Computed values

crystal  case  theory  remark  ΔE relative to on-surface N [eV]
interstitial N atom beneath the Ru(0001) surface  most favorable subsurface site in the top 2.15 Å for the most weakly adsorbed atom at a coverage of 10.5 N atoms per nm² (6 per supercell), the rest left on the surface  BEEF-vdW on rescaled rev-vdW-DF2 geometries  the same calculation in rev-vdW-DF2 missed its lab check on pure metals; reference state: metastable, as a structure with two adatoms bonded lies lower  0.48
interstitial N in the subsurface of Al-terminated θ-CuAl2(001)  adsorbate density 9.6 N nm⁻² (7/cell), lowest-energy position of the weakest-bound atom for depths from 2.15 to 4.3 Å, remaining adsorbates on the surface  BEEF-vdW on rescaled rev-vdW-DF2 geometries  the same calculation in rev-vdW-DF2 missed its lab check on pure metals; the layer reconstructs the surface, and other reconstructions may be lower; a whole plane shifted sideways, so it may depend on the slab's size; metastable, as a structure with another adatom moved lies lower; reference state: metastable, as a structure with another adatom moved lies lower  -0.29
subsurface interstitial N under the Al-terminated RuAl(100) surface  the most weakly bound atom of an adsorbed layer of 5.6 N atoms/nm² (4 per cell), with the others left on the surface, most stable site up to 2.15 Å deep  BEEF-vdW on rescaled rev-vdW-DF2 geometries  the same calculation in rev-vdW-DF2 missed its lab check on pure metals; metastable, as a structure with another adatom moved lies lower  1.54
atomic nitrogen occupying a subsurface interstice of aluminum/scandium-terminated Al3Sc(111)  most favorable subsurface site in the top 2.15 Å for the most weakly adsorbed atom at a coverage of 4.6 N atoms per nm² (4 per supercell), the rest left on the surface  rev-vdW-DF2  this method missed its lab check on pure metals  0.10
interstitial nitrogen just below the silicon-terminated (111) surface of C54-phase TiSi2  axes a < b < c, the most weakly bound atom of an adsorbed layer of 4.4 N atoms/nm² (3 per cell), with the others left on the surface, most stable site 2.15 to 4.3 Å deep  BEEF-vdW on rescaled rev-vdW-DF2 geometries  the same calculation in rev-vdW-DF2 missed its lab check on pure metals; the clean surface is partly reconstructed  1.94
subsurface N interstitial at the Si-terminated (112) surface of tetragonal MoSi2  most favorable subsurface site in the top 2.15 Å for the most weakly adsorbed atom at a coverage of 4.8 N atoms per nm² (4 per supercell), the rest left on the surface  RPBE on rescaled rev-vdW-DF2 geometries  the same calculation in rev-vdW-DF2 missed its lab check on pure metals  1.69
subsurface interstitial N under the Pt(111) surface  the most weakly bound atom of an adsorbed layer of 4.2 N atoms/nm² (2 per cell), with the others left on the surface, most stable site 2.15 to 4.3 Å deep  RPBE on rescaled rev-vdW-DF2 geometries  the same calculation in rev-vdW-DF2 missed its lab check on pure metals; reference state: metastable, as a structure with two adatoms bonded lies lower  1.11
subsurface interstitial N under the Ir(111) surface  the most weakly bound atom of an adsorbed layer of 5.2 N atoms/nm² (3 per cell), with the others left on the surface, most stable site 2.15 to 4.3 Å deep  BEEF-vdW on rescaled rev-vdW-DF2 geometries  the same calculation in rev-vdW-DF2 missed its lab check on pure metals; reference state: metastable, as a structure with two adatoms bonded lies lower  2.68